Calculated properties

When a free-standing 1.22 nm thick (100) film of PtAl (P213) (10 atomic layers, both faces Al/Pt-terminated and cut 0.92 Å above the next Al/Pt layer, with 4.2 O atoms/nm² adsorbed in an ordered layer on the top face) is calculated with r2SCAN (remark: not checked against measurements), the adsorption energy per O atom (against ½ O2, negative if bound, without zero-point energy) is -2.81 eV.